Simulation summary

Compound	Symmetry	Method	Result
Al4AsP3	P3m1	PET-OMAD-S (machine-learned potential)	second-order elastic constant C44 32.68 GPa; Hill-averaged Poisson ratio 0.290; estimated Vickers hardness (empirical correlation) 5.910 GPa; longitudinal sound velocity vl (polycrystalline) 6.974 km/s; transverse acoustic velocity vT in polycrystalline form 3.794 km/s; ΘD (elastic) 456.4 K
intermetallic CuAgIn₄	P4/mmm	SevenNet-l3i5 (machine-learned potential)	second-order elastic constant C44 9.01 GPa; Hill-averaged Poisson ratio 0.410; longitudinal sound velocity vl (polycrystalline) 2.889 km/s; transverse acoustic velocity vT in polycrystalline form 1.126 km/s; ΘD (elastic) 132.1 K
YTlPbI6	P312	PET-OMat-S (machine-learned potential)	second-order elastic constant C44 4.23 GPa; Hill-averaged Poisson ratio 0.327; longitudinal sound velocity vl (polycrystalline) 1.813 km/s; transverse acoustic velocity vT in polycrystalline form 0.919 km/s; ΘD (elastic) 84.07 K
LiYNiSi	F-43m	DFT (PBEsol)	second-order elastic constant C44 44.68 GPa; Hill-averaged Poisson ratio 0.292; longitudinal sound velocity vl (polycrystalline) 5.758 km/s; transverse acoustic velocity vT in polycrystalline form 3.123 km/s; ΘD (elastic) 424.2 K
MgTiCuZn	F-43m	HSE06 hybrid DFT	second-order elastic constant C44 83.07 GPa; Hill-averaged Poisson ratio 0.257; longitudinal sound velocity vl (polycrystalline) 5.587 km/s; transverse acoustic velocity vT in polycrystalline form 3.193 km/s; ΘD (elastic) 425.3 K
W₂TiSiC₄	P3m1	PET-MAD-S 1.6 (machine-learned potential)	second-order elastic constant C44 64.17 GPa; Hill-averaged Poisson ratio 0.343; longitudinal sound velocity vl (polycrystalline) 5.984 km/s; transverse acoustic velocity vT in polycrystalline form 2.929 km/s; ΘD (elastic) 425.7 K
intermetallic CsKIn₂Pb₂	P4mm	MACE-MPA-0 (machine-learned potential)	second-order elastic constant C44 6.22 GPa; Hill-averaged Poisson ratio 0.288; longitudinal sound velocity vl (polycrystalline) 2.015 km/s; transverse acoustic velocity vT in polycrystalline form 1.100 km/s; ΘD (elastic) 107.4 K
intermetallic ZrTiAgIn	P4mm	MACE-MPA-0 (machine-learned potential)	second-order elastic constant C44 62.99 GPa; Hill-averaged Poisson ratio 0.323; longitudinal sound velocity vl (polycrystalline) 4.297 km/s; transverse acoustic velocity vT in polycrystalline form 2.197 km/s; ΘD (elastic) 271.6 K